- V6InSi [Pm-3]: DFT (r2SCAN) states at the Fermi level 1.34 per eV per atom
- MnFe$_3$ [Pmm2]: DFT (r2SCAN) nearest neighbours (Fe–Fe) 2.49 Å, nearest neighbours (Mn–Mn) 2.49 Å
- La$_4$NiSn$_2$ [P2$_1$/m]: DFT (r2SCAN) mean Bader basin volume (La) 27.8 Å³, mean Bader basin volume (Ni) 22.7 Å³, mean Bader basin volume (Sn) 43.0 Å³
- ordered Ta$_{0.75}$Nb$_{0.25}$Mn$_2$ [P3m1]: DFT (r2SCAN) mean Bader basin volume (Ta) 16.7 Å³, mean Bader basin volume (Nb) 15.7 Å³, mean Bader basin volume (Mn) 13.3 Å³
- K$_2$AcNpTe$_4$ [P2/m]: r2SCAN+rVV10 magnetic moment 0.00 μB/atom
- EuUO$_3$ [Pnma]: r2SCAN+U electron mass (along b) 1.4 m_e, electron mass (along a) 2.1 m_e, electron mass (along c) 2.6 m_e
- CaNi$_2$Ir$_3$ [P6/mmm]: DFT (r2SCAN) states at Fermi level with spin-orbit coupling 0.93 per eV per atom, cohesive energy with spin-orbit coupling 5.29 eV/atom
- ZnMnInS4 [Imma]: DFT (r2SCAN) elastic constant (C44) 45.8 GPa, elastic constant (C55) 43.5 GPa, elastic constant (C66) 2.6 GPa
- Pr$_2$Pd$_2$Cd [P4/mbm]: DFT (r2SCAN) reflectance (450 nm) 46 %, reflectance (550 nm) 53 %, reflectance (633 nm) 51 %, reflectance (650 nm) 52 %
- Na$_3$ScCr$_2$S$_6$ [C2/m]: DFT (r2SCAN) hole mass (along b) 4.6 m_e, hole mass (along a) 4.7 m_e
- CaCu$_2$ [P6/mmm]: DFT (r2SCAN) elastic constant (C11) 110 GPa, elastic constant (C12) 60.3 GPa, elastic constant (C13) 41.3 GPa, elastic constant (C33) 61.4 GPa, elastic constant (C44) 30.1 GPa
- Rb$_4$B$_9$S$_9$ [P-1]: DFT (r2SCAN) elastic constant (C11) 27.9 GPa, elastic constant (C12) 13.1 GPa, elastic constant (C13) 10.3 GPa, elastic constant (C22) 26.6 GPa, elastic constant (C23) 10.0 GPa, elastic constant (C33) 22.4 GPa
- Ti$_2$AuZn$_2$ [P4/mbm]: DFT (r2SCAN) elastic constant (C11) 228 GPa, elastic constant (C12) 66.9 GPa, elastic constant (C13) 104 GPa, elastic constant (C33) 139 GPa, elastic constant (C44) 104 GPa, elastic constant (C66) 81.5 GPa
- TaRh6Be5 [Immm]: DFT (r2SCAN) mean Bader basin volume (Ta) 11.3 Å³, mean Bader basin volume (Rh) 19.4 Å³, mean Bader basin volume (Be) 2.3 Å³
- Nb3IrPt2 [P4/mmm]: DFT (r2SCAN) width of hyperbolic range 0.00 eV, mean interband ε2 from 800 to 2500 nm 37
- Nb$_2$CoPd [P4/mmm]: DFT (r2SCAN) interband ε2 (0.5 eV) 65, interband ε2 (0.75 eV) 47, interband ε2 (1 eV) 43, interband ε2 (1.25 eV) 45, interband ε2 (1.5 eV) 40, interband ε2 (2 eV) 26